{"formula": "hydroxylated monoclinic HfO₂(1̄11) with 2.3 terminal OH, 2.3 bridging OH and 2.3 H₂O per nm²", "case": "etch step *Hf + *OH + HI(g) → *Hf-I + H2O(g) (HI turning OH into H2O), cell area 1.31 nm²", "xc": "HSE06-D3(BJ)//r²SCAN+rVV10", "remark": "not checked against measurements; no saddle was found", "overall activation barrier including product desorption (maximum energy increase from any state to a subsequent one) [eV]": 1.07}
{"formula": "gaseous OH", "case": "name: hydroxyl radical", "xc": "ωB97X-D3(BJ)", "distance between the oxygen and hydrogen atoms [Å]": 0.975}
{"formula": "the gas-phase dissociative electron attachment e⁻ + Al(OMe) → Al + OCH3⁻", "xc": "CCSD(T)//ωB97X-D3(BJ)", "remark": "not checked against measurements", "thermodynamic energy threshold E_thr at 0 K [eV]": 3.55}
{"formula": "amorphous SiO₂ bearing 4.1 silicon-bound CH₃ groups per square nanometer", "case": "surface Si atom (bonded to 2 O and C, and to O of the adsorbate; 1.8 Å below the adsorbate-free surface's top heavy atom) beside reacted acetic acid (turned into C3H7O2 (with CH3 from the slab, on Si)), surface coverage 0.69 nm⁻²", "xc": "PBEsol ΔSCF on r²SCAN+rVV10 geometries", "remark": "its lab check passed, but had no case like this; one small patch, and a learned potential made the glass; other products may be lower", "Si 2p3/2 binding energy (referenced to the vacuum level of the adsorbate-free surface, calibrated to one measured line) [eV]": 106.89, "XPS chemical shift of Si 2p3/2 from the substrate component [eV]": -0.94}
{"formula": "am-InGaZnO₄", "case": "O atom (of a hydroxyl; neighbours Ga at 2.02 Å (which has 6 O), In at 2.23 Å (5 O), In at 2.48 Å (5 O); H at 0.981 Å; 0.98 Å from the defect) at interstitial H (charge +1; as a hydroxyl; nearest metals In at 2.3 Å, Ga at 2.4 Å, In at 2.5 Å, Ga at 2.6 Å and Ga at 2.9 Å)", "xc": "LAK with a full core hole on r²SCAN geometries", "remark": "such values missed their lab check; a learned potential made the glass", "O K-edge absorption onset shift relative to the same atom without the defect [eV]": 2.08, "defect-induced shift of the same atom's O K-edge absorption centroid [eV]": 1.11}
{"formula": "polar orthorhombic (Pca21) HfO₂ with Ca on 3.12% of the cation sites and compensating vacancies on 1.56% of the O sites", "case": "(001) film, -1% biaxial strain, Hf₃₁CaO₆₃ SQS cell, single domain, axis 1 = long axis, axis 3 ∥ P (fluorite reference)", "xc": "r²SCAN+rVV10", "remark": "not checked against measurements", "elastic constant C11 [GPa]": 431, "elastic constant C22 [GPa]": 406, "elastic constant C33 [GPa]": 413, "elastic constant C23 [GPa]": 141, "elastic constant C13 [GPa]": 135, "elastic constant C12 [GPa]": 180}
{"formula": "bond scission of adsorbed Al(CH₃)F that gives Al(CH₃)* and F* on molybdenum (110)", "xc": "RPBE//rev-vdW-DF2", "activation energy (E_a) relative to the adsorbed reactant state [eV]": 0.49}
{"formula": "PSG with a 1:8 P:Si atomic ratio (modeled as Si₃₂P₄O₇₄)", "case": "reaction Si-O + HF → Si-F + H-O of one molecule with one Si-O bond, one representative site, d(Si–O) = 1.62 Å, ∠Si–O–Si = 148°, attacked Si bound to 4 O, leaving O to 2 Si", "xc": "PBE0-D3(BJ) on r²SCAN+rVV10 geometries", "remark": "the glass is a bond-switching model", "calculated zone-center band gap of the bare supercell before adding the molecule [eV]": 7.79, "calculated zone-center band gap of the supercell with the intact molecule next to the reaction site [eV]": 7.78, "calculated Γ-point band gap of the cell at the transition state [eV]": 7.75, "calculated zone-center band gap of the reacted supercell [eV]": 7.76}
{"formula": "gaseous YHCl2", "case": "name: dichlorohydridoyttrium", "xc": "ωB97M-V//ωB97X-D3(BJ)", "remark": "not checked against measurements", "IP_vert [eV]": 10.32, "adiabatic ionization energy [eV]": 9.52, "vertical electron affinity EA_v [eV]": 1.05, "EA_ad [eV]": 1.19, "vertical detachment energy of the anion [eV]": 1.35}
{"formula": "4H-SiC", "sg": "P6₃mc", "case": "complex of F in an interstitial position and C-site F, 4H structure, charge state 0, at the carbon site coordinated by 4 silicon atoms at 1.89 Å", "xc": "r2SCAN", "remark": "such values missed their lab check; the frozen core may make Si's shifts 10 to 20% too large", "Si 2p binding-energy shift from the defect-free crystal in the initial-state approximation (average of 2 atoms 2.2 Å from the defect center, 3rd highest shift of 3 distinct groups at that distance) [eV]": 0.59, "Si 2p BE shift vs. defect-free bulk in the initial-state approximation (single atom 2.2 Å from the defect centre, 2nd highest in value of 3 environments at this distance) [eV]": 0.65, "Si 2p binding energy shift from the defect-free crystal in the initial-state approximation, for one atom 2.2 Å from the defect centre (highest value of 3 site types at this distance) [eV]": 0.81, "initial-state shift in Si 2p core-electron binding energy (ΔCEBE) from its perfect-crystal value, for a single atom 3.2 Å from the defect center [eV]": 0.24, "initial-state shift in Si 2p core-electron binding energy (ΔCEBE) from its perfect-crystal value, for a single atom 3.6 Å from the defect center [eV]": 0.08}
{"formula": "amorphous ZrO2 on amorphous Al2O3", "case": "O atom (bonded to 4 Al at 1.85 to 1.91 Å; 4.5 Å from the defect's centre; 3.5 Å into the amorphous Al2O3 from the interface) at an O vacancy (charge +2; 5.2 Å into the amorphous Al2O3 from the interface) in a stack", "xc": "HSE06", "remark": "one small model of the interface; includes a wider rearrangement of the stack", "ground-state intrinsic atomic orbital charge q_IAO of O [e]": -0.86}
{"formula": "second intermediate in the aqueous cleavage of the Si-H bond of Si(GeH3)2(SiH3)-H (a cluster model of SiGe) by OH⁻", "case": "3 further explicit waters, etchant at 1 mol/L, associative path; at this point: with the bond broken and a new group on the center", "xc": "B3LYP-D4/C-PCM", "Si(central)–H(leaving) bond length [Å]": 3.412, "Si-O bond length (entering group) [Å]": 1.660, "∠(new bond, bond to LG) [degrees]": 37}
{"formula": "ZB GaAs", "case": "H in an interstitial position, charge 0, spin 1/2, about C3v symmetry, nucleus: Ga with 4 As at 2.44 to 2.46 Å, 5.86 Å from the atom with the most spin, mean of 3 alike", "xc": "DD-PBE0 on HSE06 geometries", "remark": "this charge is never the stable one; the isotropic part lacks core polarization", "A_iso(⁶⁹Ga) [MHz]": 109, "axial hyperfine coupling constant b of ⁶⁹Ga (with A∥ = a + 2b) [MHz]": 2.76}
{"formula": "Al(N(CH3)2)2(EtCp) adsorbed on Al/Ir-terminated IrAl(110)", "xc": "r²SCAN+rVV10//rev-vdW-DF2", "remark": "the same calculation in rev-vdW-DF2 missed its lab check on binding energies", "ΔG_ads (harmonic approximation, 200 °C, 10 Pa) [eV]": -2.47, "ΔG_ads (harmonic approximation, 300 °C, 10 Pa) [eV]": -2.11, "ΔG_ads (harmonic approximation, 400 °C, 10 Pa) [eV]": -1.75}
{"formula": "the reaction Ru(dmpd)2* → Ru(CH3C(CH)CHC(CH2)CH3)(dmpd)* + H* on Ru(0001) precovered with 10.1 H per nm²", "case": "1.59 nm² cell, dmpd: 2,4-dimethylpentadienyl", "xc": "harmonic transition-state theory on r²SCAN+rVV10//rev-vdW-DF2", "remark": "the same calculation in rev-vdW-DF2 missed its lab check on clean surfaces' barriers; the barrier may be too high, as the path starts above the reactants' lowest state; the search may have missed a lower arrangement of the layer; any barrier to entering the layer is left out; only an estimate, as no saddle converged; may be too fast, as any rise to the separated fragments isn't counted", "common logarithm of the reaction probability per surface collision from the gas phase at 300 °C, layer blocking not included": 0.0}
{"formula": "Ca₄Ni₄Ge₃", "sg": "Cmcm", "case": "structure optimized with r2SCAN, axes chosen so that c > b > a", "xc": "r2SCAN", "Sharvin conductance per unit area through the (111) plane [×10¹⁵ S/m²]": 0.476}